Computed values

* Al5P3Sb2 (space group Cm, no. 8): PET-MAD-S 1.6 (machine-learned potential) speed of sound (shear waves, polycrystal) 3.390 km s⁻¹, Θ_D (elastic) 390.1 K
* GeNi4Si3Ti4 (space group Pm, no. 6): SevenNet-l3i5 (machine-learned potential) speed of sound (shear waves, polycrystal) 3.266 km s⁻¹, Θ_D (elastic) 458.7 K